| crystal | symmetry | case | method | remark | result |
|---|---|---|---|---|---|
| tetragonal Al$_4$P$_3$As | I$\bar{4}$2m | - | LDA | - | theoretical direct band gap 1.376 eV |
| cubic La$_3$SnO | Pm$\bar{3}$m | - | HSE06 | - | average DOS within approximately ±0.4 eV of the Fermi level 0.757 states/eV per atom |
| rhombohedral Cd$_3$Hg$_2$S$_5$ | R3m | -3% uniaxial strain along [0001], other dimensions held | r2SCAN+D3(BJ) | - | theoretical E$_g$ 0.63 eV |
| rhombohedral Cu$_3$AsSe$_3$S | R3m | at 2 GPa | LDA | - | volume per atom 19.2 A^3/atom |
| CdSnO3 | Cmcm | on the lattice of SrSnO3 | PBEsol | - | lowest zone-center optical phonon frequency (negative if imaginary) 16.68 cm-1 |
| BaCdOSe | P63mc | - | r2SCAN | - | ΔH$_f$ -1.88 eV/atom |
| LaGaOS2 | Pbcm | - | r2SCAN+D3(BJ)-ATM | - | static relative permittivity 21.5 |
| orthorhombic Fe$_2$InB$_2$ | Cmmm | - | PET-OMat-S (machine-learned potential) | - | ΔH$_f$ -0.10 eV/atom |
| trigonal Ge$_2$As$_2$Te$_5$ | P$\bar{3}$m1 | -2.25% uniaxial strain along [11-20], other dimensions held | r2SCAN+rVV10 | - | lowest zone-center optical phonon frequency (negative if imaginary) -73.58 cm-1 |
| tetragonal Hf$_2$FeRh | P4/mmm | - | r2SCAN+rVV10 | doubtful: it includes the strain energy of another functional's geometry | ΔH$_f$ -0.56 eV/atom |
| Sn2Cd2Se3Te | Pm | on the lattice of Zn2Cd2Se3Te | r2SCAN | - | lowest zone-center optical phonon frequency (negative if imaginary) 25.26 cm-1 |
| rhombohedral Ta$_2$W$_4$Mo | R$\bar{3}$m | +0.8% uniaxial strain along [0001] | PET-MAD-S 1.6 (machine-learned potential) | without LO-TO splitting | ω$_{max}$(Γ) 207 cm-1 |
| Zr4In | I4/m | - | r2SCAN+SOC | - | volume per atom 22.8 A^3/atom |
| monoclinic Nb$_{10}$CoRh | C2/m | - | SevenNet-l3i5 (machine-learned potential) | - | Debye temperature Θ$_D$ from the average sound velocity 216.3 K |
| rhombohedral Cs$_2$TaNbO$_6$ | R3m | - | TASK | - | electron effective mass m* 1.56 m_0 |
| orthorhombic V$_2$TaNbC$_4$ | Pmmm | - | r2SCAN | - | volume per atom 10.2 A^3/atom |